Calculated properties

Ni2 Ti1 Zr1 (C2/m, monoclinic) (superlattice, 2/2 stacking) was studied in PET-OMat-S (machine-learned potential), where its ΔH_f equals -0.41 eV per atom.
Within r2SCAN meta-GGA, Ag1 Al2 Hg1 O4 (P-6m2, hexagonal) is found to have a ΔH_f of -2.14 eV per atom.
tantalum arsenide (Pnma, orthorhombic) was studied in r2SCAN meta-GGA, where its ΔH_f equals -0.59 eV per atom.
Within PET-OMat-S (machine-learned potential), Zr3AlB (Pm-3m) is found to have a ΔH_f of -0.37 eV per atom.